DFT results

Q: What does r2SCAN give for ordered Cs0.5Na0.5H (space group #129)?
A: The energy separation ΔE to the next valence band is 0.81 eV.

Q: What does r2SCAN give for Sm3(BO3)S3 (space group #2)?
A: The energy separation ΔE to the next valence band is 0.16 eV.

Task: estimate the r²SCAN+rVV10 result for Y2ZrS5 (space group #63).
Answer: energy separation ΔE to the next valence band 0.58 eV

Q: What does r²SCAN+rVV10 give for C5H16CrN2O4 (space group P-1)?
A: The energy separation ΔE to the next valence band is 0.00 eV.

Q: What does r2SCAN give for KLiCdH4 (space group #173)?
A: The energy separation ΔE to the next valence band is 0.00 eV.

Task: estimate the r²SCAN+rVV10 result for Y4Te3Se4 (space group #12).
Answer: energy separation ΔE to the next valence band 0.05 eV

Q: What does r²SCAN+rVV10 give for Li6HgI8 (space group Fm-3m)?
A: The energy separation ΔE to the next valence band is 0.00 eV.

Q: What does r2SCAN give for Tl2Ag2CdF6 (space group C2/m)?
A: The energy separation ΔE to the next valence band is 0.37 eV.